Calculated properties

1. adsorbate-free Ti (0001) facet, Mo atom (in C4MoO4; bonded to 4 C, and to 2 Ti of the surface) of reacted Mo(CO)6 (split into C4MoO4 (on Ti), C (on Ti), O (on Ti) and CO (on Ti)), areal coverage of 0.84 per square nanometer: r2SCAN+rVV10 (remark: other products may be lower) smallest bonded Mo–C distance 1.98 angstrom, d$_{max}$(Mo–C) 2.31 angstrom, shortest Mo–Ti bond length to the surface 2.58 angstrom, d$_{max}$(Mo–Ti_surf) 2.62 angstrom, vertical offset Δz from the highest non-H atom of the pre-adsorption surface 2.1 angstrom
2. alpha-quartz GeO2 (P3121), Al on Ge's site next to F on O's site, in its lowest form at each charge: DD-r2SCAN (remark: not checked against measurements) Ω$_{rel}$ at q = 0 4.3 Å3, rate of change of formation energy with (001) in-plane biaxial tensile strain at charge 0 -17 meV/%, strain sensitivity of the defect formation energy under [100] uniaxial tensile stress, signed minimum over orientations (q = 0) -19 meV/%, strain derivative of the defect formation energy for uniaxial stress along [100] (tensile strain positive), charge state 0, maximum over defect orientations 4 meV/%
3. O_i near the a-ZrO$_{2}$/a-Al$_{2}$O$_{3}$ interface, site in a-ZrO$_{2}$ at 3.2 Å from interface no. 2, bound to 2 O in the +2 state and to 3 Zr in the -2 state: HSE06 (remark: one site in one model; its depth differs with its charge; this method missed its lab check; includes rebonding) ΔQ between the relaxed geometries of charge states +2 and +1 11.0 amu^½ Å
4. hexagonal niobium nitride (NbN) (P$\bar{6}$m2), dissolved Y, rich limits from the elemental reference phases or the onset of spontaneous vacancy formation, neglecting secondary compound phases: optB86b-vdW on r2SCAN geometries (remark: the same calculation in r2SCAN missed its lab check) Q (V_Nb mechanism, equilibrium, Nb-rich, from the most stable site) 6.09 eV, equilibrium E$_{a}$ for Nb-vacancy-assisted diffusion from the ground-state site, N-rich 3.42 eV
5. the reaction CH2CNH* → CH2CN* + H* on Al-terminated NiAl(100): r2SCAN+rVV10//rev-vdW-DF2 (remark: the same calculation in rev-vdW-DF2 missed its lab check) activation energy (E$_{a}$) relative to the adsorbed reactant state 1.54 eV, apparent activation barrier, referenced to the gas-phase reactant -2.14 eV
6. silyl-transfer reaction Ti(CH$_{3}$)Cl$_{3}$ + SiHCl$_{3}$ → Ti(SiCl$_{3}$)Cl$_{3}$ + CH$_{4}$ in the gas phase: transition-state theory with Eckart tunneling on PW6B95-D3(BJ)//ωB97X-D3(BJ) (remark: not checked against measurements) base-10 logarithm of the limiting high-pressure rate constant k$_{∞}$ in cm³ molecule⁻¹ s⁻¹ at 100 °C -31.0, base-10 logarithm of the limiting high-pressure rate constant k$_{∞}$ in cm³ molecule⁻¹ s⁻¹ at 200 °C -27.8, base-10 logarithm of the limiting high-pressure rate constant k$_{∞}$ in cm³ molecule⁻¹ s⁻¹ at 300 °C -25.7, base-10 logarithm of the limiting high-pressure rate constant k$_{∞}$ in cm³ molecule⁻¹ s⁻¹ at 400 °C -24.1
7. MoI$_{3}$–I bond-breaking step MoI$_{4}$* → MoI$_{3}$* + I* on Si-terminated t-MoSi$_{2}$(112) with 4.0 N(CH$_{3}$)$_{2}$ nm⁻² preadsorbed, 1.24 nm² surface supercell: rev-vdW-DF2 (remark: this method missed its lab check on clean surfaces' barriers; it may split as it lands; the saddle has no imaginary mode on a rigid slab; the layer rearranges into a higher form than its reference, and a lower one may exist) activation energy (E$_{a}$) relative to the adsorbed reactant state 0.93 eV
8. O-covered ZrN(100) at a coverage of 19.1 O atoms/nm², starting from the clean surface, surface unit cell of 0.84 nm²: r2SCAN+rVV10 (remark: a rebuilt layer, which a real surface needn't reach; the slab may be too thin) back-bond scission count per cell 47